| formula | space group | system | method | remark | result | measured |
|---|---|---|---|---|---|---|
| VSSe | P-3m1 | using the TiSSe cell parameters | vdW-DF-cx | - | calculated band gap 0.0 eV | - |
| BaSrMn2O6 | P-6m2 | non-spin-polarized | r2SCAN | - | lattice constant a 5.554 Å; lattice constant c 4.710 Å; density 5.686 g/cm³; mean distance to the nearest neighbour 2.055 Å | - |
| WO3 | Cmcm | +1.6% biaxial strain in the (010) plane | vdW-DF-cx | - | mean electron mass 0.32 electron masses | unstrained WO3 (P21/c): electron mass 0.9 m_e (298 K, approximate value) |
| LaLuAl2O6 | I-42m | - | HSE06@PBE | - | calculated smallest direct gap 5.583 eV | - |
| SnZr3O8 | Amm2 | - | rev-vdW-DF2 | - | calculated smallest direct gap 2.818 eV | - |
| WVSb2 | P-6m2 | - | MACE-MPA-0 (machine-learned potential) | doubtful: it relaxed to a cell whose proportions differ from the given one's by over 8%; without LO-TO splitting | top optical phonon 172 cm⁻¹ | - |
| MoP | P63/mmc | - | rev-vdW-DF2 | - | density of states within about 0.4 eV of the Fermi level 0.440 states/eV per atom | - |
| VSn3S7Se | P3m1 | - | HSE06 | - | net moment 0.1 μB per atom | - |